Calculated properties

r2SCAN predicts that Li6Ir2O7 (No. 2) has a ΔE_hull of 51 meV/atom, a cohesive energy (E_coh) of 4.51 eV per atom, a crystal density of 6.41 g/cm3 and a SOC-corrected formation energy of -1.616 eV per atom.
r2SCAN gives Hf3NiIr2GaAl2 (Amm2) a real permittivity ε′ at 633 nm of 3.4 and an imaginary part of the dielectric function at 633 nm of 24.
r2SCAN predicts that Am2Zr2O7 (No. 227) has a spontaneous magnetization of 0.92 T.
r2SCAN gives AgZn3Ga4 (No. 12) a number of 4p electrons per gallium atom in filled states of 2.3 and an E_F-referenced center of mass of the occupied Ga 4p partial DOS of -4.15 eV.
r2SCAN predicts that Ba3Ag2Al7 (R-3m) has a color coordinate L* of 82, a redness (a*) of -3, a b* (CIELAB color) of 4 and a CIELAB chroma C* of 5.
r2SCAN predicts that Y2MgAu4In (No. 123) has an unscreened plasma frequency of 5.76 eV, a root-mean-square Fermi velocity of 7.72 ×10⁵ m/s, a product of resistivity and mean free path of 12.1 ×10⁻¹⁶ Ω m², a smallest principal plasma frequency of 5.72 eV, a largest principal value of ω_p of 5.85 eV and a ρ_0λ along the best axis of 11.9 ×10⁻¹⁶ Ω m².
r2SCAN+U gives NaBiMnF6 (No. 163) an electric field gradient V_zz at Na of 0.31 ×10²¹ V/m², a Na-site field-gradient asymmetry parameter of 0.00, a Na quadrupolar coupling constant C_Q (absolute value) of 0.787 MHz, a highest zero-field quadrupole resonance frequency of the Na nuclei of 0.393 MHz, an electric field gradient V_zz at Bi of -0.80 ×10²¹ V/m² and a Bi-site field-gradient asymmetry parameter of 0.14.
r2SCAN predicts that BaRu2AsP (I4mm) has a computed bandgap of 0.00 eV.
r2SCAN predicts that Rb3U2NpO9 (P-3m1) has an electron effective mass m_n* (density of states) of 9.3 m0, an effective density of states in the conduction band at 300 K of 7.1e+20 per cm³, an energy separation to the next conduction band of the same spin of 0.09 eV, a m*_DOS,h of 30 m0, a valence band effective density of states N_v at 300 K of 4.2e+21 per cm³ and a spacing between the uppermost valence band and the next one of like spin of 0.00 eV.
r2SCAN+rVV10 predicts that KNaCuBr3 (No. 11) has a m_e* along b of 0.36 m0, an effective electron mass at 7° to the [101] direction of 0.54 m0 and an effective electron mass at 5° to the [10−1] direction of 0.57 m0.
r2SCAN+rVV10 predicts that C7H14ClNS2Sn (No. 2) has an electron band mass of 6.50 m0.
r2SCAN+rVV10 predicts that NaLa4Se5 (No. 87) has a wavelength of the reflectance dip of 660 nm and a minimum reflectance of the dip of 10 %.
r2SCAN gives Y3ZnSi3 (Imm2) an average net Bader charge per Y atom of 1.56 e, an average net Bader charge per Zn atom of -0.70 e and an average net Bader charge per Si atom of -1.33 e.
r2SCAN gives Hf4BiSbAs2 (No. 187) an average Bader volume of Hf of 15.2 Å3, an average Bader volume of Bi of 32.9 Å3, an average Bader volume of Sb of 31.4 Å3 and an average Bader volume of As of 25.6 Å3.
r2SCAN+rVV10 gives Na3SmSc2Te6 (No. 12) an energy separation between the two highest valence bands of 0.00 eV.
r2SCAN predicts that Li3InAs2 (No. 72) has an energy separation between the two highest valence bands of 0.00 eV.
r2SCAN+rVV10 predicts that Sn2Te3 (Pnma) has a volume per atom of 33.5 Å^3/atom.
r2SCAN gives K2AgAuCl6 (No. 12) a r2SCAN band gap without spin-orbit coupling of 0.41 eV.
r2SCAN gives CaLa14Y (No. 123) a distance between nearest lanthanum atoms of 3.68 Å, a minimum lanthanum–yttrium bond distance d_min of 3.70 Å and a minimum calcium–lanthanum bond distance d_min of 3.80 Å.
HSE06 predicts that Cu2(NO3)4·5H2O (No. 15) has a computed smallest direct gap of 4.33 eV.
r2SCAN gives NiCuSn4 (No. 123) an abs. cross section per particle volume (small sphere in water, 400–700 nm) of 12 μm²/μm³ and an abs. cross section per particle volume (small sphere in water, 700–1350 nm) of 3.3 μm²/μm³.
r2SCAN predicts that Ba3P14 (No. 14) has a number of 5p electrons per barium atom in filled states of 6.0, a normalized first moment of the occupied Ba 5p projected density of states about the VBM of -12.97 eV, a number of 3p electrons per phosphorus atom in filled states of 3.6 and a normalized first moment of the occupied P 3p projected density of states about the VBM of -3.02 eV.
r2SCAN+rVV10 gives C32H30N2O8 (P1) an average net Bader charge per C atom of 0.21 e, an average net Bader charge per H atom of 0.08 e, an average net Bader charge per O atom of -1.02 e and an average net Bader charge per N atom of -0.49 e.
r2SCAN gives Hf2NbMn (No. 123) a maximum local spin magnetic moment μ_spin within a sphere of 3.67 Bohr magnetons.